| formula | symmetry | case | functional | remark | result |
|---|---|---|---|---|---|
| single O₂ molecule in an interstitial position in amorphous InGaZnO₄ cooled from the melt at 3 K/ps | - | site: beside a void, form at q = 0: triplet O₂, metal bonds: none on either O, EC − EF = 0 eV, reference: O₂(g) | HSE06 | a learned potential made the glass; not checked against measurements, and a related check on crystals missed; without dispersion; one site in one model | E_f (q = 0) 0.80 eV; E_f (q = -1) 0.36 eV; E_f (q = -2) 0.23 eV |
| oxygen vacancy (V_O) close to the interface between amorphous Al₂O₃ and amorphous InGaZn₄O₇ | - | distance to interface 2 = 0.4 Å, in a-Al₂O₃, neighbors 2 × Al, 1 × In, EF − E_VBM(a-InGaZn₄O₇) = 0, μ from the O₂ molecule | HISS | one site in one model; not checked against measurements | E_f (q = +1) 2.94 eV; E_f (q = 0) 5.69 eV |
| interstitial H in amorphous Ga-Zn oxide (Ga:Zn = 2:1) | - | mean over 13 sites with 1 Ga + 1 Zn around the site, Fermi level at the conduction band minimum, against ½H2 | HSE06 | a learned potential made the glass; not checked against measurements | formation energy E_form at net charge -1, using only hydride-type structures at net charge -1 0.59 eV |
| CHCCHCHCCHC adsorbed on Ru(10-11) | - | - | rev-vdW-DF2 | this method missed its lab check | reaction energy of formation from gaseous CH₄ and gaseous H₂ 5.56 eV |
| CH₃NC(ads) on TiSi₂(021) (C49 structure, Si termination, a < c < b) | - | - | RPBE//rev-vdW-DF2 | the same calculation in rev-vdW-DF2 missed its lab check | formation energy relative to CH₄(g), NH₃(g) and H₂(g) 3.52 eV |
| MoHCp2 adsorbed on Mo(111) | - | - | r²SCAN+rVV10//rev-vdW-DF2 | the same calculation in rev-vdW-DF2 missed its lab check; some starts fell apart, so it may be short-lived | E_form (ref. Mo(s), CH₄(g), H₂(g)) 8.07 eV |
| CH3C(CH3)N adsorbed on Ni/Si-terminated NiSi(111) | - | - | rev-vdW-DF2 | this method missed its lab check | formation energy relative to CH₄(g), NH₃(g) and H₂(g) 1.58 eV |
| adsorbed CCHCHCO on Rh(111) | - | - | r²SCAN+rVV10//rev-vdW-DF2 | the same calculation in rev-vdW-DF2 missed its lab check; the slab's lower magnetic state isn't used | formation energy relative to CH₄(g), H₂O(g) and H₂(g) 4.57 eV |
| SiCl₂I on a tetragonal MoSi₂(110) surface terminated by both Mo and Si atoms | - | - | rev-vdW-DF2 | this method missed its lab check | reaction energy of formation from gaseous HCl, SiH₄, HI and H₂ -4.48 eV |
| adsorbed CH₃NC(CH₃)O on Ni(111) | - | - | RPBE//rev-vdW-DF2 | the same calculation in rev-vdW-DF2 missed its lab check | reaction energy of formation from gaseous CH₄, NH₃, H₂O and H₂ 3.81 eV |
| CH2CHCH adsorbed on Si-terminated CoSi2(111) | - | - | optB88-vdW//rev-vdW-DF2 | the same calculation in rev-vdW-DF2 missed its lab check | reaction energy of formation from gaseous CH₄ and gaseous H₂ 2.79 eV |
| CCH2CH2C adsorbed on Ir(211) | - | - | RPBE//rev-vdW-DF2 | the same calculation in rev-vdW-DF2 missed its lab check | reaction energy of formation from gaseous CH₄ and gaseous H₂ 4.02 eV |
| O-site N in amorphous In-Zn mixed oxide ([In]:[Zn] = 5:1) | - | at an O site with original In–O bond lengths of 2.04, 2.11 and 2.15 Å, EF at the CBM, referenced to ½N₂ and ½O₂ | r2SCAN | a learned potential made the glass; not checked against measurements, and a related check on crystals missed; a single hole may be bound too weakly; one site in one model | E_f (q = 0) 4.54 eV |
| CH₃C(C)CH₂ adsorbed on CoAl(110) exposing both Al and Co atoms | - | - | r²SCAN+rVV10//rev-vdW-DF2 | the same calculation in rev-vdW-DF2 missed its lab check; the slab's lower magnetic state isn't used | reaction energy of formation from gaseous CH₄ and gaseous H₂ 3.65 eV |
| BO surface species on an Al₃Ti(110) slab with aluminum termination | - | - | rev-vdW-DF2 | this method missed its lab check | formation energy relative to BH₃(g), H₂O(g) and H₂(g) -1.94 eV |
| TaN (tantalum nitride) | P6̄m2 | neutral vacant nitrogen site, chemical potentials bounded by the elemental phases or spontaneous vacancy formation, competing compounds not considered | PBEsol on r²SCAN geometries | not checked against measurements; may not be converged with the cell's size | energy of formation at Ta-rich chemical potentials 2.37 eV; energy of formation at N-rich chemical potentials 5.04 eV |
| interstitial fluorine in amorphous indium gallium zinc oxide (In:Ga:Zn = 1:2:1) | - | at a site where it rests at charge -1 as a fluoride ion, with F bonded to Ga at 1.81 Å, Fermi level at the conduction band minimum, against ½F2 | HISS | a learned potential made the glass; not checked against measurements; one site in one model | E_f (q = -1) -4.03 eV |